DFT results

HSE06 on r2SCAN+rVV10 geometries predicts that a freestanding anatase-phase (I41/amd) TiO₂ nanosheet with (112) faces and 3 cation layers (zero adsorbate coverage) (remark: not checked against measurements; the k-mesh can miss a band edge) has a two-surface average ionization energy (IE) of 9.02 eV, an electron affinity averaged over both surfaces of 4.76 eV and a computed band-gap energy (counting any surface states) of 4.26 eV.
HSE06 on r2SCAN+rVV10 geometries gives a free-standing (110) film of 4 cation layers cut from tetragonal (P42/nmc) ZrO2 (indexed on a 3.6 × 3.6 × 5.2 Å cell, with 2 × (O replaced by 2 F) on each face per 26 Å² cell) (remark: not checked against measurements; the film left that phase as it relaxed, and what it became depends on the search; the k-mesh can miss a band edge) a two-surface average ionization energy (IE) of 8.60 eV, an electron affinity averaged over both surfaces of 3.05 eV and a computed band-gap energy (counting any surface states) of 5.55 eV.
one-shot HSE06 on r2SCAN+rVV10 orbitals and geometries predicts that a freestanding (001)-oriented HfO₂ thin film 8 cation layers thick, cut from the ferroelectric orthorhombic Pca2_1 phase (polar axis ∥ c, H₂O adsorbed on both sides (2 per side per 26 Å² cell), the positive side losing 1 H⁺ per cell to the negative side) (remark: not checked against measurements; sensitive to the arrangement of H; the k-mesh can miss a band edge) has an ionization potential of the positively poled surface of 6.80 eV, an ionisation energy at the polarisation's negative face of 5.87 eV, a P+ surface electron affinity of 1.57 eV, an EA (negative polar face) of 0.65 eV and a computed band-gap energy (counting any surface states) of 5.22 eV.
one-shot HSE06 on r2SCAN+rVV10 orbitals and geometries predicts that a (0001) slab in vacuum with 3 cation layers cleaved from bulk wurtzite ZnO (space group P6_3mc) (2×2 cell, with 1 × (O²⁻ added on the positive face and O²⁻ taken off on the negative face) per 36 Å² cell) (remark: this method missed its lab check; the k-mesh can miss a band edge) has an IE from the bulk valence band edge (P⁺ face) of 7.74 eV and an IE from the bulk valence band edge (P⁻ face) of 7.89 eV.
r2SCAN+rVV10 predicts that a free-standing (010) film of 6 cation layers cut from polar orthorhombic (Pca21) Hf0.5Zr0.5O2 (polar axis c, Hf and Zr in alternate planes, in-plane lattice relaxed, with areas as cut, bare) (remark: the same calculation in HSE06 missed its lab check; the k-mesh can miss a band edge) has an ionization energy (IE) from the bulk VBM to the mean vacuum level of the two faces of 7.81 eV.
one-shot HSE06 on r2SCAN+rVV10 orbitals and geometries predicts that a free-standing (11-20) film of 8 cation layers cut from α (corundum, R-3c) Al2O3 (indexed on a 4.8 × 4.8 × 13.0 Å cell, bare) (remark: not checked against measurements; the k-mesh can miss a band edge) has a two-surface average ionization energy (IE) of 8.11 eV, an electron affinity averaged over both surfaces of 3.03 eV and a computed band-gap energy (counting any surface states) of 5.09 eV.
one-shot HSE06 on r2SCAN+rVV10 orbitals and geometries predicts that a substrate-free cubic CeO₂ film (Fm-3m fluorite phase, (100) orientation, 6 cation layers) (zero adsorbate coverage) (remark: not checked against measurements; the k-mesh can miss a band edge) has a two-surface average ionization energy (IE) of 7.77 eV.
r2SCAN+rVV10 predicts that a freestanding HfO₂ membrane with (101) faces and 6 cation layers, derived from the tetragonal P42/nmc polymorph (3.6 × 3.6 × 5.2 Å cell setting, bare surfaces, 1 Hf replaced by Ca in the topmost cation layer and 1 O removed from the slab per 45 Å² cell) (remark: not checked against measurements; includes the doped film's leaving its phase; the k-mesh can miss a band edge) has a dopant-side surface ionization potential of 6.61 eV, an energy from the valence band maximum to the vacuum level at the far face of 4.99 eV, an electron affinity Eea of the film face nearer the dopant atoms of 3.79 eV, an E_vac − E_CBM at the far surface of 2.17 eV and a computed band-gap energy (counting any surface states) of 2.82 eV.
r2SCAN+rVV10 gives a free-standing (110) film of 10 cation layers cut from rock salt (Fm-3m) MgO (2×2 cell, with 1 × (O replaced by 2 Cl) on each face per 50 Å² cell) (remark: not checked against measurements; the k-mesh can miss a band edge) a two-surface average ionization energy (IE) of 6.71 eV, an electron affinity averaged over both surfaces of 3.17 eV and a computed band-gap energy (counting any surface states) of 3.53 eV.
one-shot HSE06 on r2SCAN+rVV10 orbitals and geometries predicts that a free-standing GeO₂(110) thin film (rutile, P42/mnm, 4 cation layers) (zero adsorbate coverage) (remark: not checked against measurements; the k-mesh can miss a band edge) has a two-surface average ionization energy (IE) of 9.16 eV, an electron affinity averaged over both surfaces of 5.78 eV and a computed band-gap energy (counting any surface states) of 3.38 eV.
one-shot HSE06 on r2SCAN+rVV10 orbitals and geometries gives a (0001) slab in vacuum with 3 cation layers cleaved from bulk wurtzite GaN (space group P6_3mc) (2×2 in-plane cell, positive termination decorated with F⁻ and negative termination with H⁺, 3 of each per 35 Å²) (remark: not checked against measurements; sensitive to the arrangement of H; the k-mesh can miss a band edge) an ionization potential of the positively poled surface of 8.12 eV, an ionisation energy at the polarisation's negative face of 5.00 eV, a P+ surface electron affinity of 4.79 eV, an EA (negative polar face) of 1.67 eV and a computed band-gap energy (counting any surface states) of 3.33 eV.
r2SCAN+rVV10 gives a freestanding (100)-oriented Hf₀.₅Zr₀.₅O₂ thin film 6 cation layers thick, cut from the ferroelectric orthorhombic Pca2_1 phase (polar axis c, Hf and Zr in alternate planes, 1×2 cell, bare, doped with 2 Gd for Hf and 1 O vacancy per 51 Å² cell, dopants in the outermost cation layer at the face with the lower vacuum level before doping) (remark: not checked against measurements; the doped film is only metastable; the k-mesh can miss a band edge; 4f levels left out) an ionisation energy (face with the higher vacuum level before doping) of 7.59 eV, an ionisation energy (face with the lower vacuum level before doping) of 6.07 eV, an electron affinity (face with the higher vacuum level before doping) of 3.72 eV, an electron affinity (face with the lower vacuum level before doping) of 2.20 eV and a computed band-gap energy (counting any surface states) of 3.87 eV.